HSE06+SOC gives holes in potassium tetrabromoplatinate(II) in P4/mmm, no. 123 a S at carrier concentration 1e+18 cm⁻³ and T = 600 K of 732 uV/K, a S at carrier concentration 1e+19 cm⁻³ and T = 600 K of 534 uV/K, a S at carrier concentration 1e+20 cm⁻³ and T = 600 K of 338 uV/K and a S at carrier concentration 1e+21 cm⁻³ and T = 600 K of 154 uV/K.

r2SCAN+SOC gives holes in ZnAg2SiTe4 in I-42m, no. 121 (remark: The undoped crystal's own electrons and holes change the coefficient by 10 μV/K or more up to 10¹⁸ per cm³ at 600 K and up to 10¹⁹ at 900 K, and the second set's often at heavier doping and lower temperature too. Those values, of which some even have their sign reversed, hang on the gap, and on giving electrons and holes the same relaxation time. r2SCAN usually makes a gap too narrow. HSE06 gives these bands a gap of 0.75 eV) a S at carrier concentration 1e+18 cm⁻³ and T = 600 K of 217 uV/K, a S at carrier concentration 1e+19 cm⁻³ and T = 600 K of 330 uV/K, a S at carrier concentration 1e+20 cm⁻³ and T = 600 K of 194 uV/K and a S at carrier concentration 1e+21 cm⁻³ and T = 600 K of 91 uV/K.

HSE06+SOC gives holes in Cd2BiAg3O6 in C2/m, no. 12 a S at carrier concentration 1e+18 cm⁻³ and T = 600 K of 740 uV/K, a S at carrier concentration 1e+19 cm⁻³ and T = 600 K of 584 uV/K, a S at carrier concentration 1e+20 cm⁻³ and T = 600 K of 386 uV/K and a S at carrier concentration 1e+21 cm⁻³ and T = 600 K of 186 uV/K.

HSE06+SOC gives holes in alpha-tin monosulfide a S at carrier concentration 1e+18 cm⁻³ and T = 600 K of 594 uV/K, a S at carrier concentration 1e+19 cm⁻³ and T = 600 K of 397 uV/K, a S at carrier concentration 1e+20 cm⁻³ and T = 600 K of 205 uV/K and a S at carrier concentration 1e+21 cm⁻³ and T = 600 K of 65 uV/K.

r2SCAN+SOC predicts that electrons as charge carriers in GaLa5Te8 in I-4, no. 82 (remark: The undoped crystal's own electrons and holes change the coefficient by 10 μV/K or more up to 10¹⁸ per cm³ at 900 K, and the second set's often at heavier doping and lower temperature too. Those values hang on the gap, and on giving electrons and holes the same relaxation time. r2SCAN usually makes a gap too narrow. HSE06 gives these bands a gap of 1.38 eV) has a S at carrier concentration 1e+18 cm⁻³ and T = 600 K of -567 uV/K, a S at carrier concentration 1e+19 cm⁻³ and T = 600 K of -373 uV/K, a S at carrier concentration 1e+20 cm⁻³ and T = 600 K of -206 uV/K and a S at carrier concentration 1e+21 cm⁻³ and T = 600 K of -115 uV/K.

HSE06+SOC predicts that holes in Cs3VO8C in Cm, no. 8 (remark: The holes are so heavy that they may hop rather than move in bands, which the calculation assumes) has a S at carrier concentration 1e+18 cm⁻³ and T = 600 K of 785 uV/K, a S at carrier concentration 1e+19 cm⁻³ and T = 600 K of 586 uV/K, a S at carrier concentration 1e+20 cm⁻³ and T = 600 K of 387 uV/K and a S at carrier concentration 1e+21 cm⁻³ and T = 600 K of 180 uV/K.

r2SCAN+SOC gives electrons in Rb2BaMo2O8 in R-3m a S at carrier concentration 1e+18 cm⁻³ and T = 600 K of -784 uV/K, a S at carrier concentration 1e+19 cm⁻³ and T = 600 K of -586 uV/K, a S at carrier concentration 1e+20 cm⁻³ and T = 600 K of -388 uV/K and a S at carrier concentration 1e+21 cm⁻³ and T = 600 K of -193 uV/K.

HSE06+SOC gives electrons as charge carriers in Ga2CuAgO4 in P-6m2, no. 187 a S at carrier concentration 1e+18 cm⁻³ and T = 600 K of -490 uV/K, a S at carrier concentration 1e+19 cm⁻³ and T = 600 K of -294 uV/K and a S at carrier concentration 1e+20 cm⁻³ and T = 600 K of -121 uV/K.

r2SCAN+SOC gives electrons as charge carriers in ScAuSrTe3 in P21/m, no. 11 (remark: The undoped crystal's own electrons and holes change the coefficient by 10 μV/K or more up to 10¹⁸ per cm³ at 300 K, up to 10¹⁹ at 600 K and up to 10¹⁹ at 900 K, and the second set's often at heavier doping and lower temperature too. Those values, of which some even have their sign reversed, hang on the gap, and on giving electrons and holes the same relaxation time. r2SCAN usually makes a gap too narrow. HSE06 gives these bands a gap of 0.57 eV) a S at carrier concentration 1e+18 cm⁻³ and T = 600 K of -15 uV/K, a S at carrier concentration 1e+19 cm⁻³ and T = 600 K of -247 uV/K, a S at carrier concentration 1e+20 cm⁻³ and T = 600 K of -140 uV/K and a S at carrier concentration 1e+21 cm⁻³ and T = 600 K of -37 uV/K.

HSE06+SOC gives holes in rubidium hydrosulfide in P21/m, no. 11 a S at carrier concentration 1e+18 cm⁻³ and T = 600 K of 711 uV/K, a S at carrier concentration 1e+19 cm⁻³ and T = 600 K of 513 uV/K, a S at carrier concentration 1e+20 cm⁻³ and T = 600 K of 321 uV/K and a S at carrier concentration 1e+21 cm⁻³ and T = 600 K of 155 uV/K.

r2SCAN+SOC predicts that electrons in AgBi2Se3Cl in P21/m (remark: The undoped crystal's own electrons and holes change the coefficient by 10 μV/K or more up to 10¹⁸ per cm³ at 600 K and up to 10¹⁹ at 900 K, and the second set's often at heavier doping and lower temperature too. Those values, of which some even have their sign reversed, hang on the gap, and on giving electrons and holes the same relaxation time. r2SCAN usually makes a gap too narrow. HSE06 gives these bands a gap of 0.81 eV) has a S at carrier concentration 1e+18 cm⁻³ and T = 600 K of -307 uV/K, a S at carrier concentration 1e+19 cm⁻³ and T = 600 K of -340 uV/K, a S at carrier concentration 1e+20 cm⁻³ and T = 600 K of -184 uV/K and a S at carrier concentration 1e+21 cm⁻³ and T = 600 K of -54 uV/K.

r2SCAN+SOC gives electrons as charge carriers in Li3TeO4H in P21/m, no. 11 a S at carrier concentration 1e+18 cm⁻³ and T = 600 K of -739 uV/K, a S at carrier concentration 1e+19 cm⁻³ and T = 600 K of -541 uV/K, a S at carrier concentration 1e+20 cm⁻³ and T = 600 K of -344 uV/K and a S at carrier concentration 1e+21 cm⁻³ and T = 600 K of -155 uV/K.

r2SCAN+SOC predicts that electrons as charge carriers in lithium hexafluoroplatinate(IV) in P42/mnm, no. 136 has a S at carrier concentration 1e+18 cm⁻³ and T = 600 K of -820 uV/K, a S at carrier concentration 1e+19 cm⁻³ and T = 600 K of -621 uV/K, a S at carrier concentration 1e+20 cm⁻³ and T = 600 K of -423 uV/K and a S at carrier concentration 1e+21 cm⁻³ and T = 600 K of -222 uV/K.

HSE06+SOC predicts that electrons as charge carriers in AgScCr2O8·2H2O in P-1, no. 2 has a S at carrier concentration 1e+18 cm⁻³ and T = 600 K of -786 uV/K, a S at carrier concentration 1e+19 cm⁻³ and T = 600 K of -588 uV/K, a S at carrier concentration 1e+20 cm⁻³ and T = 600 K of -390 uV/K and a S at carrier concentration 1e+21 cm⁻³ and T = 600 K of -193 uV/K.

HSE06+SOC predicts that holes in Hg4Te2SeS in I-42m has a S at carrier concentration 1e+18 cm⁻³ and T = 600 K of -42 uV/K, a S at carrier concentration 1e+19 cm⁻³ and T = 600 K of 70 uV/K, a S at carrier concentration 1e+20 cm⁻³ and T = 600 K of 146 uV/K and a S at carrier concentration 1e+21 cm⁻³ and T = 600 K of 63 uV/K.

HSE06+SOC predicts that electrons in Ag5(PO4)Se in P4/nmm has a S at carrier concentration 1e+18 cm⁻³ and T = 600 K of -439 uV/K, a S at carrier concentration 1e+19 cm⁻³ and T = 600 K of -246 uV/K and a S at carrier concentration 1e+20 cm⁻³ and T = 600 K of -92 uV/K.

HSE06+SOC predicts that holes in quartz-type boron arsenate in P3121, no. 152 (remark: The holes are so heavy that they may hop rather than move in bands, which the calculation assumes) has a S at carrier concentration 1e+18 cm⁻³ and T = 600 K of 858 uV/K, a S at carrier concentration 1e+19 cm⁻³ and T = 600 K of 659 uV/K, a S at carrier concentration 1e+20 cm⁻³ and T = 600 K of 461 uV/K and a S at carrier concentration 1e+21 cm⁻³ and T = 600 K of 262 uV/K.

r2SCAN+SOC predicts that electrons as charge carriers in Ga2MgSe2S2 in R-3m, no. 166 has a S at carrier concentration 1e+18 cm⁻³ and T = 600 K of -374 uV/K, a S at carrier concentration 1e+19 cm⁻³ and T = 600 K of -189 uV/K and a S at carrier concentration 1e+20 cm⁻³ and T = 600 K of -88 uV/K.

r2SCAN+SOC predicts that holes in ordered Mg0.5Cd0.5Te in P3m1, no. 156 (remark: The undoped crystal's own electrons and holes change the coefficient by 10 μV/K or more up to 10¹⁸ per cm³ at 900 K, and the second set's often at heavier doping and lower temperature too. Those values hang on the gap, and on giving electrons and holes the same relaxation time. r2SCAN usually makes a gap too narrow. HSE06 gives these bands a gap of 1.52 eV) has a S at carrier concentration 1e+18 cm⁻³ and T = 600 K of 640 uV/K, a S at carrier concentration 1e+19 cm⁻³ and T = 600 K of 442 uV/K, a S at carrier concentration 1e+20 cm⁻³ and T = 600 K of 247 uV/K and a S at carrier concentration 1e+21 cm⁻³ and T = 600 K of 81 uV/K.

HSE06+SOC predicts that holes in SrLi4P2 in R-3m, no. 166 has a S at carrier concentration 1e+18 cm⁻³ and T = 600 K of 606 uV/K, a S at carrier concentration 1e+19 cm⁻³ and T = 600 K of 408 uV/K, a S at carrier concentration 1e+20 cm⁻³ and T = 600 K of 218 uV/K and a S at carrier concentration 1e+21 cm⁻³ and T = 600 K of 70 uV/K.

HSE06+SOC gives holes in Sr3TeS2 in P-3m1, no. 164 a S at carrier concentration 1e+18 cm⁻³ and T = 600 K of 543 uV/K, a S at carrier concentration 1e+19 cm⁻³ and T = 600 K of 346 uV/K, a S at carrier concentration 1e+20 cm⁻³ and T = 600 K of 158 uV/K and a S at carrier concentration 1e+21 cm⁻³ and T = 600 K of 45 uV/K.

HSE06+SOC predicts that electrons in W2Se3S in P-6m2 has a S at carrier concentration 1e+18 cm⁻³ and T = 600 K of -488 uV/K, a S at carrier concentration 1e+19 cm⁻³ and T = 600 K of -291 uV/K and a S at carrier concentration 1e+20 cm⁻³ and T = 600 K of -104 uV/K.

HSE06+SOC gives holes in Ba2TeO5 in C2/c, no. 15 (remark: The holes are so heavy that they may hop rather than move in bands, which the calculation assumes) a S at carrier concentration 1e+18 cm⁻³ and T = 600 K of 829 uV/K, a S at carrier concentration 1e+19 cm⁻³ and T = 600 K of 631 uV/K, a S at carrier concentration 1e+20 cm⁻³ and T = 600 K of 433 uV/K and a S at carrier concentration 1e+21 cm⁻³ and T = 600 K of 237 uV/K.

r2SCAN+SOC gives electrons as charge carriers in SnGa2CaO6 in R-3, no. 148 a S at carrier concentration 1e+18 cm⁻³ and T = 600 K of -455 uV/K, a S at carrier concentration 1e+19 cm⁻³ and T = 600 K of -261 uV/K and a S at carrier concentration 1e+20 cm⁻³ and T = 600 K of -98 uV/K.